{"formula": "Cs2TlAlAs2", "sg": "Ibam", "xc": "r2SCAN+rVV10", "cesium electric field gradient (Vzz) [×10²¹ V/m²]": -5.33, "asymmetry parameter of the electric field gradient at Cs": 0.73, "Cs quadrupolar coupling constant CQ (absolute value) [MHz]": 0.442, "frequency of the uppermost Cs NQR line [MHz]": 0.089, "thallium electric field gradient (Vzz) [×10²¹ V/m²]": 13.6, "asymmetry parameter of the electric field gradient at Tl": 0.01}
{"formula": "Mn₂Ba₂S₅", "sg": "C2/m, no. 12", "xc": "DFT-r2SCAN", "barium electric field gradient (Vzz) [×10²¹ V/m²]": 2.55, "asymmetry parameter of the electric field gradient at Ba": 0.38, "Ba quadrupolar coupling constant CQ (absolute value) [MHz]": 14.6, "frequency of the uppermost Ba NQR line [MHz]": 7.44, "manganese electric field gradient (Vzz) [×10²¹ V/m²]": 1.36, "asymmetry parameter of the electric field gradient at Mn": 0.91}
{"formula": "PuAg₂Cs₃Cl₉", "sg": "P-3m1, no. 164", "xc": "r2SCAN+U", "silver electric field gradient (Vzz) [×10²¹ V/m²]": -1.34, "asymmetry parameter of the electric field gradient at Ag": 0.76}
{"formula": "CoTi₂B₂", "sg": "P4/mbm, no. 127", "xc": "DFT-r2SCAN", "titanium electric field gradient (Vzz) [×10²¹ V/m²]": -2.96, "asymmetry parameter of the electric field gradient at Ti": 0.73, "Ti quadrupolar coupling constant CQ (absolute value) [MHz]": 17.7, "frequency of the uppermost Ti NQR line [MHz]": 3.57, "cobalt electric field gradient (Vzz) [×10²¹ V/m²]": 3.61, "asymmetry parameter of the electric field gradient at Co": 0.00}
{"formula": "CuPt₂Ni₅", "sg": "I4/mmm, no. 139", "xc": "DFT-r2SCAN", "copper electric field gradient (Vzz) [×10²¹ V/m²]": 1.12, "asymmetry parameter of the electric field gradient at Cu": 0.00, "Cu quadrupolar coupling constant CQ (absolute value) [MHz]": 5.95, "frequency of the uppermost Cu NQR line [MHz]": 2.98}
{"formula": "Tl₄TeSe", "sg": "P2₁/m, no. 11", "xc": "r2SCAN+rVV10", "tellurium electric field gradient (Vzz) [×10²¹ V/m²]": 9.91, "asymmetry parameter of the electric field gradient at Te": 0.53, "selenium electric field gradient (Vzz) [×10²¹ V/m²]": 5.75, "asymmetry parameter of the electric field gradient at Se": 0.11}
{"formula": "C₁₄H₁₂InN₅O₈", "sg": "Aea2, no. 41", "xc": "r2SCAN+rVV10", "indium electric field gradient (Vzz) [×10²¹ V/m²]": -7.00, "asymmetry parameter of the electric field gradient at In": 0.10, "In quadrupolar coupling constant CQ (absolute value) [MHz]": 131, "frequency of the uppermost In NQR line [MHz]": 21.7}
{"formula": "SrCaS₂O₈", "sg": "P-3m1, no. 164", "xc": "DFT-r2SCAN", "strontium electric field gradient (Vzz) [×10²¹ V/m²]": -6.95, "asymmetry parameter of the electric field gradient at Sr": 0.00, "Sr quadrupolar coupling constant CQ (absolute value) [MHz]": 51.3, "frequency of the uppermost Sr NQR line [MHz]": 8.55, "calcium electric field gradient (Vzz) [×10²¹ V/m²]": -2.75, "asymmetry parameter of the electric field gradient at Ca": 0.00}
{"formula": "In₂Y₃Te₆", "sg": "C2/m, no. 12", "xc": "r2SCAN+rVV10", "indium electric field gradient (Vzz) [×10²¹ V/m²]": -0.14, "asymmetry parameter of the electric field gradient at In": 0.54, "In quadrupolar coupling constant CQ (absolute value) [MHz]": 2.69, "frequency of the uppermost In NQR line [MHz]": 0.438}
{"formula": "TaZrFeO₆", "sg": "P4₂nm, no. 102", "xc": "r2SCAN+U", "iron electric field gradient (Vzz) [×10²¹ V/m²]": -1.77, "asymmetry parameter of the electric field gradient at Fe": 0.32, "zirconium electric field gradient (Vzz) [×10²¹ V/m²]": 6.96, "asymmetry parameter of the electric field gradient at Zr": 0.22, "Zr quadrupolar coupling constant CQ (absolute value) [MHz]": 29.6, "frequency of the uppermost Zr NQR line [MHz]": 8.81}
{"formula": "AlInNi₂La₂", "sg": "Cm, no. 8", "xc": "DFT-r2SCAN", "indium electric field gradient (Vzz) [×10²¹ V/m²]": -7.88, "asymmetry parameter of the electric field gradient at In": 0.58, "In quadrupolar coupling constant CQ (absolute value) [MHz]": 147, "frequency of the uppermost In NQR line [MHz]": 23.8, "aluminum electric field gradient (Vzz) [×10²¹ V/m²]": 2.53, "asymmetry parameter of the electric field gradient at Al": 0.74}
{"formula": "Hf5Co4In", "sg": "P4/mmm", "xc": "DFT-r2SCAN", "indium electric field gradient (Vzz) [×10²¹ V/m²]": -7.80, "asymmetry parameter of the electric field gradient at In": 0.00, "In quadrupolar coupling constant CQ (absolute value) [MHz]": 146, "frequency of the uppermost In NQR line [MHz]": 24.3}
{"formula": "Pd₂Ca₈Sb", "sg": "C2/m, no. 12", "xc": "DFT-r2SCAN", "palladium electric field gradient (Vzz) [×10²¹ V/m²]": -3.56, "asymmetry parameter of the electric field gradient at Pd": 0.25, "Pd quadrupolar coupling constant CQ (absolute value) [MHz]": 56.7, "frequency of the uppermost Pd NQR line [MHz]": 16.8, "antimony electric field gradient (Vzz) [×10²¹ V/m²]": 14.3, "asymmetry parameter of the electric field gradient at Sb": 0.52}
{"formula": "PdIr₂Y₃", "sg": "P4/mmm, no. 123", "xc": "DFT-r2SCAN", "palladium electric field gradient (Vzz) [×10²¹ V/m²]": -1.09, "asymmetry parameter of the electric field gradient at Pd": 0.00, "Pd quadrupolar coupling constant CQ (absolute value) [MHz]": 17.4, "frequency of the uppermost Pd NQR line [MHz]": 5.21}
{"formula": "Ho₂₁Cs₆S₃₄Cl", "sg": "C2/m, no. 12", "xc": "r2SCAN+rVV10", "chlorine electric field gradient (Vzz) [×10²¹ V/m²]": 0.035, "asymmetry parameter of the electric field gradient at Cl": 0.47, "Cl quadrupolar coupling constant CQ (absolute value) [MHz]": 0.070, "frequency of the uppermost Cl NQR line [MHz]": 0.036}
{"formula": "NaK₃P₂O₆F₂", "sg": "P-3m1, no. 164", "xc": "DFT-r2SCAN", "oxygen electric field gradient (Vzz) [×10²¹ V/m²]": 7.65, "asymmetry parameter of the electric field gradient at O": 0.30, "O quadrupolar coupling constant CQ (absolute value) [MHz]": 4.74, "frequency of the uppermost O NQR line [MHz]": 1.40, "fluorine electric field gradient (Vzz) [×10²¹ V/m²]": 15.7, "asymmetry parameter of the electric field gradient at F": 0.00}